Co2Ga2Ge (P-3m1, #164) was studied in HSE12, where its calculated electronic band gap equals 0.00 eV.
AlIn2Se2S2 (C2/m) was studied in mBEEF, where its electronic density of states near the Fermi level (within about 0.2 eV) equals 0.235 states/eV per atom.
Pb2TiNbO6 (P4/mmm, #123) (+2% equibiaxial strain in (001)) was studied in PBEsol+DMFT, where its largest local d moment surviving at long times in the paramagnet equals 0.166 μ_B, its largest instantaneous d-shell magnetic moment equals 1.449 μ_B and its ratio of the quasiparticle effective mass to the band mass equals 1.259.
ordered Sn0.75Ge0.25O2 (Immm, #71) was studied in r2SCAN+D3(BJ) (remark: doubtful: it includes the strain energy of another functional's geometry), where its formation energy per atom equals -1.88 eV/atom.
Within PET-OMAD-S (machine-learned potential), Pd3Si2 (P-3m1, #164) is found to have a Hill-averaged shear modulus G_H of 25.63 GPa, a Young's modulus E in the Hill approximation of 72.89 GPa, an elastic stiffness c11 of 212.2 GPa, an elastic stiffness c12 of 135.0 GPa, an elastic stiffness c13 of 120.4 GPa and an elastic stiffness c33 of 224.7 GPa.
Within PBE0, CuCdGaS3 (Cm, #8) ((001) plane strained biaxially by +3%, remaining dimensions unchanged) is found to have a calculated smallest direct gap of 1.902 eV.
Within HSE, TiZrMo2Si2 (I4mm, #107) is found to have an electronic density of states near the Fermi level (within about 0.2 eV) of 0.391 states/eV per atom.
YHf2Al6 (P6/mmm) was studied in MS-B86bl, where its V/N equals 18.6 Å³ per atom.
Within GGA-PBEsol, Cs2K2AgAuSb2 (P-1, #2) (remark: doubtful) is found to have a static ε_r of 12.6.
MgZnCd2Te4 (Cm, #8) was studied in DD-r2SCANH, where its calculated electronic band gap equals 2.32 eV.
TiNbCr4 (F-43m, #216) was studied in GGA-PBEsol (remark: without LO-TO splitting), where its highest-frequency Γ mode without LO–TO splitting equals 427 1/cm.
Within PET-MAD-S 1.6 (machine-learned potential), Sr2SH2 (I4/mmm, #139) is found to have a V/N of 18.8 Å³ per atom.